Calculated properties

Task: estimate the the Bethe-Salpeter equation (on r²SCAN's bands) result for Li4BaSrTe4 in P2/m, monoclinic.
Answer: offset above S1 of the lowest singlet exciton that is not optically dark 0.000 meV